ScRh5Zn4 [P4/mmm] was studied in r2SCAN, where its formation energy per atom equals -0.57 eV/atom. Within r2SCAN, Be2CsP3O10 [C2/c, no. 15] is found to have a formation energy per atom of -2.63 eV/atom. Cu2Pd3Sr [P6/mmm, no. 191] was studied in r2SCAN, where its formation energy per atom equals -0.39 eV/atom. Au6MnHf [C2/m, no. 12] was studied in r2SCAN, where its formation energy per atom equals -0.34 eV/atom. Pa2TlLi3Se6 [C2/m, no. 12] was studied in r2SCAN+rVV10, where its formation energy per atom equals -1.35 eV/atom. Pd3MgSb2 [C2/m, no. 12] was studied in r2SCAN, where its formation energy per atom equals -0.46 eV/atom. Ti3CuLa2Sr2O12 [P4/mmm, no. 123] was studied in r2SCAN+U, where its formation energy per atom equals -3.26 eV/atom. Within r2SCAN+rVV10, Sm2LaTl3S6 [C2/m, no. 12] is found to have a formation energy per atom of -1.72 eV/atom. LuCsP2S6 [P-1, no. 2] was studied in r2SCAN+rVV10, where its formation energy per atom equals -1.11 eV/atom. MoGdRa2O6 [I4/mmm, no. 139] was studied in r2SCAN+U, where its formation energy per atom equals -2.98 eV/atom. Within r2SCAN+U, Mo6Fe4Ca3O24 [P-1, no. 2] is found to have a formation energy per atom of -2.13 eV/atom. Within r2SCAN+rVV10, GaLiNaBr3 [P21/m, no. 11] is found to have a formation energy per atom of -1.30 eV/atom.